Computed values

GaIn4As3Sb2 [R3m], biaxial ε∥ = +0.5%, (11-20) plane; r²SCAN; lowest zone-centre optic mode frequency (negative when imaginary) 27.90 cm^-1
CuSi2 [P4/mmm]; GGA-PBEsol; lowest zone-centre optic mode frequency (negative when imaginary) 66.16 cm^-1
PtPdBr6 [R-3]; GGA-PBEsol (remark: doubtful: a missing or small moment may come from starting with too little spin, or none); lowest zone-centre optic mode frequency (negative when imaginary) 53.58 cm^-1
Sc2MnS2Se2 [P1]; r²SCAN; lowest zone-centre optic mode frequency (negative when imaginary) 71.47 cm^-1
HgMgS2 [P3m1], ε_[1-100] = +1.5%, uniaxial; HSE; lowest zone-centre optic mode frequency (negative when imaginary) 25.72 cm^-1
Al5WTi2 [Pmmm]; MACE-MPA-0 (machine-learned potential); lowest zone-centre optic mode frequency (negative when imaginary) 126.8 cm^-1
Cd3ZnTe4 [Amm2], -3% uniaxial strain along [100]; HSE; lowest zone-centre optic mode frequency (negative when imaginary) 30.41 cm^-1
pseudowollastonite-type SrSiO3, biaxial ε∥ = -1.6%, (100) plane; r²SCAN; lowest zone-centre optic mode frequency (negative when imaginary) 91.54 cm^-1
Ruddlesden-Popper Ba2ZrO4 [I4/mmm], -4.5% biaxial strain in the (001) plane, other dimensions held; SevenNet-l3i5+D3(BJ) (machine-learned potential); lowest zone-centre optic mode frequency (negative when imaginary) 100.0 cm^-1
AlIn4As4Sb [R3m]; GGA-PBEsol; lowest zone-centre optic mode frequency (negative when imaginary) 27.04 cm^-1; average κL at room temperature 8.819 W/(m K); lattice thermal conductivity perpendicular to the c axis at room temperature 10.28 W/(m K); κl,avg (300 K, no isotope scattering) 8.835 W/(m K)
FeSi-type RuSi, ε_[001] = -1.5%, uniaxial; rVV10; lowest zone-centre optic mode frequency (negative when imaginary) 155.5 cm^-1
KBiTi2O6 [P4mm]; r²SCAN (remark: doubtful); lowest zone-centre optic mode frequency (negative when imaginary) 82.73 cm^-1
Cd2Ba2O2SeTe [P3m1], fixed Ba2Zn2O2SeTe cell; r2SCAN+D3(BJ); lowest zone-centre optic mode frequency (negative when imaginary) 46.46 cm^-1; average ε∞ 5.361; mean long-wavelength refractive index 2.315
Cr4N [Cmmm]; HSE; lowest zone-centre optic mode frequency (negative when imaginary) -192.1 cm^-1
Mn2Sr2OS2F2 [I4/mmm]; r²SCAN; lowest zone-centre optic mode frequency (negative when imaginary) 62.80 cm^-1
Zn4CdSeTe4 [R3m]; PET-OMAD-S+D3(BJ) (machine-learned potential); lowest zone-centre optic mode frequency (negative when imaginary) 24.55 cm^-1; average κL at room temperature 3.369 W/(m K); lattice thermal conductivity perpendicular to the c axis at room temperature 3.892 W/(m K); c-axis phonon thermal conductivity κph at room temperature 2.322 W/(m K); κl,avg (300 K, no isotope scattering) 3.436 W/(m K)